formula & symmetry & system & functional & calculated bandgap [eV] \\
\hline
strontium lanthanum gallate & I4mm & uniaxial [110] strain of +2% & PBE0@PBE & 6.0 \\